Simulation summary

We ran DFT (r2SCAN) on a neutral W-on-Ta antisite defect in Ta2W2CN3 (Cmm2, #35) (32 atoms per supercell) and found that its density of states within about 0.4 eV of the Fermi level is 0.274 states/eV per atom.
When a (010)-oriented AlBNAs surface (Cm, #8) (film thickness 6.6 Å) is calculated with DFT (r2SCAN), the theoretical smallest direct gap is 1.434 eV.
When a (11-20)-oriented Y2ScGaN4 surface (R3m, #160) (film thickness 8.2 Å) is calculated with r²SCAN+rVV10, the ionization energy is 3.25 eV.
We ran DFT (r2SCAN) on the (110) surface of orthorhombic tridymite (SiO2) (C2221) (13.2 Å film) and found that its ionization energy is 6.60 eV. Experiment gives SiO2 (amorphous) an ionisation energy of 9.4 eV.
When an atomically thin sheet of alpha-dibismuth triselenide (2 monolayers) is calculated with PBE+D3(BJ), the ionization energy is 5.58 eV.
We ran DFT-PBEsol on Ga2InAl2N5 (Cm) and found that its volume is 9.6 Å³ per atom.
When the (100) surface of TiMo (Cmmm) (7.9 Å film) is calculated with DFT (LDA), the density of states within about 0.2 eV of the Fermi level is 1.163 states/eV per atom.
We ran DFT (LDA) on nickel (Fm-3m, #225) and found that its magnetic moment is 0.61 μB per atom. Measurements on Ni (Fm-3m) find a saturation moment per atom of 0.61 μB (fcc, 298 K).
When the (100) surface of NdRh2Si2 (I4/mmm) (8.1 Å film) is calculated with DFT-PBEsol, the work function is 4.14 eV.
When a (100)-cut slab of TaMoGe2Si2 (~8 Å thick, indexed on the ordered crystal's axes, outermost Ge replaced by Ti) is calculated with DFT-PBEsol, the density of states within about 0.2 eV of the Fermi level is 0.675 states/eV per atom.
When a (110)-cut slab of manganese monotelluride (approximately 10 Å thick, with Sn on the outermost Mn sites) is calculated with DFT-PBEsol, the density of states within about 0.2 eV of the Fermi level is 0.597 states/eV per atom, the spin polarisation near the Fermi level is -13.18 % and the largest spin moment on one atom is 3.652 μB.
When Au substituting for Pd in Fe2PtPd (Cmmm) (12.5% Au) is calculated with DFT-PBEsol, the density of states within about 0.4 eV of the Fermi level is 0.758 states/eV per atom and the spin polarisation near the Fermi level is -46.60 %.
We ran DFT-PBE on a (10-10)-oriented PbSnS2 surface (R-3m, #166) (film thickness 8.3 Å) and found that its electron affinity is 3.93 eV.
When an atomically thin sheet of LiSbO2 (P4mm, #99) (3 monolayers) is calculated with PBE0@PBE, the ionization energy is 5.90 eV.
When O incorporated on the N sublattice (site 4 of 8) in SiGe5N8 (Pm, #6) (site fraction 1/16) is calculated with PBEsol+D3 (remark: doubtful: it includes the strain energy of another functional's geometry), the substitution energy is -0.08 eV.
We ran DFT-PBEsol on the (100) surface of HfZrO4 (Pmmn) (5.4 Å film) and found that its ionization energy is 4.70 eV.